Formula, Symmetry, Case, Method, Result
Ta2NbW2C5, R-3m, at 10 GPa, MS2, electronic density of states near the Fermi level (within about 0.2 eV) 0.310 states/eV per atom
Al6NbTi, "Cmmm, No. 65", under uniaxial strain of -0.5% in the [100] direction, optB88-vdW, cell volume per atom 16.2 Å3/atom
Nb2TaC3, "Cm, No. 8", -, DFT (r2SCAN), electronic density of states near the Fermi level (within about 0.4 eV) 0.394 states/eV per atom; energy difference ΔE with respect to the C2/m arrangement having 44% dissimilar-atom pairs -0.124 meV atom⁻¹
BaAlSi, P-6m2, -, PET-MAD-S 1.6 (machine-learned potential), lowest q = 0 optical phonon frequency ν_opt (minus sign if imaginary) 127.5 1/cm